a Sr2Al2O5(110) slab (#46) (outermost layer a half layer of Al, subsurface SrO, from the bulk band edges) was studied in DFT (r2SCAN), where its electron affinity χ equals 0.3 eV. Within hybrid DFT (HSE06), the (100) surface of La3CrN5 (I4/mcm) (ending in La over 2 N, from the bulk band edges) (remark: The ionisation energy lies outside the usual range, so it may be wrong) is found to have an electron affinity χ of 0.8 eV. Within r2SCAN+U, a Sr2CoF6(10-2) slab (#14) (outermost layer F, subsurface F and Sr, from the bulk band edges) is found to have an electron affinity χ of 2.6 eV. A self-trapped hole in CuBSeS (Cc) was studied in DFT (r2SCAN) (remark: no self-trapped carrier was found), where its polaron self-trapping energy equals 0.00 eV. The (110) surface of C15 Laves phase BaPd2 (Fd-3m) (ending in half a plane of Pd over BaPd) was studied in DFT (r2SCAN), where its direction-averaged surface stress (tensile positive) equals 0.8 N/m. The (107) surface of Ce2NiGa10 (I4/mmm) (ending in Ga over 2 Ga) was studied in DFT (r2SCAN), where its direction-averaged surface stress (tensile positive) equals 2.0 N/m. Within DFT (r2SCAN), diffusion of interstitial Si in cuprite Cu2O (#224) (neutral) (remark: The search reached its limit of time before it had tried every likely hop, so a lower path is likelier than usual; The lowest form's or the saddle's largest moves, in the smaller cell and then in HSE06, add up to over 0.8 Å, so HSE06's value is less sure) is found to have a ΔEm for 3D migration of 2.46 eV. Within hybrid DFT (HSE06), Zn-site Li (Li_Zn) in ZnBe2Se3 (#9) is found to have an acceptor ionization energy (0/-) of 0.10 eV and a (0/-) CTL below the CBM of 3.43 eV. Si-site Al (Al_Si) in Bi2SiO5 (#36) (in the growth that favours it most) was studied in r2SCAN with HSE06 band edges (remark: further charges may be stable), where its formation energy at the VBM for charge state +1 equals 1.50 eV, its formation energy at the VBM for charge state 0 equals 1.13 eV and its formation energy at the VBM for charge state -1 equals 1.76 eV. Dilute Sc-site Ca (Ca_Sc) in cubic ScB12 was studied in DFT (r2SCAN), where its heat of solution ΔH_sol at the solubility limit equals 1.37 eV, its ΔV on adding the solute equals 4.0 Å³ per solute atom and its strongest solute–vacancy binding energy among neighboring sites equals -0.07 eV. The (001) surface of Cu3V2O9(O2) (#12) (outermost layer a half layer of O, subsurface O, 3 Cu, O, O, 2 O, V and O) was studied in DFT (r2SCAN), where its work function Φ equals 6.3 eV. Within DFT (r2SCAN), a random alloy of La0.733Y0.267Ir3B2 (P6/mmm) is found to have a ΔE_mix of 3.9 meV atom⁻¹, a ΔH_mix/[x(1 − x)] of 0.119 eV per shared site, a density ρ of 14.56 g/cm3 and a volume in excess of the Vegard's law prediction of 0.1 %. Within r2SCAN+rVV10, a Ca5GeSe6(10-1) slab (#12) (outermost layer Ca5GeSe6, subsurface Ca5GeSe6, from the bulk band edges) is found to have an electron affinity χ of 2.4 eV. The (1-12) surface of BaSrLaBiO6 (P-1) (ending in O over 2 O and O) was studied in DFT (r2SCAN), where its computed energy gap at the surface equals 1.36 eV. Within hybrid DFT (HSE06), the complex formed by O-site N and O-site F (N_O–F_O) in ZnO (remark: F_O–N_O(+5) has rearranged away from the named sites; F_O–N_O(+5) may not be converged) is found to have a metastable (5+/4+) CTL above the VBM of 0.08 eV and a metastable (5+/4+) CTL below the CBM of 2.45 eV. a BaGdFe2O5(001) slab (#51) (outermost layer a half layer of Ba2O2, subsurface Fe, from the bulk band edges) was studied in hybrid DFT (HSE06), where its ionization potential (IP) equals 2.2 eV. Within DFT (r2SCAN), a BaSr2FeO5(011) slab (#71) (outermost layer a half layer of Ba, subsurface O) is found to have a direction-averaged surface stress (tensile positive) of -0.5 N/m. Within DFT (r2SCAN), a half-Heusler ScPtBi(110) slab (outermost layer ScPtBi, subsurface ScPtBi) is found to have an E_surf of 1.1 J/m². Within DFT (r2SCAN), a Heusler Ru2VGa(100) slab (outermost layer VGa, subsurface 2 Ru) is found to have a work function Φ of 3.9 eV. A missing Ge atom (v_Ge) in Ca2Ge (#225) was studied in DD-RSH-CAM (remark: further charges may be stable), where its (2+/+) CTL above the VBM equals 1.00 eV, its (2+/+) CTL below the CBM equals 0.10 eV, its (+/0) CTL above the VBM equals 1.08 eV and its donor ionization energy (+/0) equals 0.02 eV. The (100) surface of MgNbF6 (C2/m) (ending in half a plane of F over 2 F and MgNb, from the bulk band edges) was studied in DFT (r2SCAN), where its electron affinity χ equals 4.5 eV. Within r2SCAN with HSE06 band edges, a single vacancy (v_C) in diamond (C) is found to have a number of unpaired electrons (q = +2) of 0.00, a number of unpaired electrons (q = +1) of 1, a number of unpaired electrons (q = 0) of 2, a number of unpaired electrons (q = -1) of 3 and a number of unpaired electrons (q = -2) of 2. Within r2SCAN with HSE06 band edges, S-site F (F_S) in CuInSiS4 (#82) is found to have a number of unpaired electrons (q = +1) of 0.00, a number of unpaired electrons (q = 0) of 1 and a number of unpaired electrons (q = -1) of 0.00. a C7H12Li2O11S(001) slab (#2) (outermost layer 2 H, subsurface a half layer of H and 2 O) was studied in r2SCAN+rVV10, where its E_surf equals 0.3 J/m².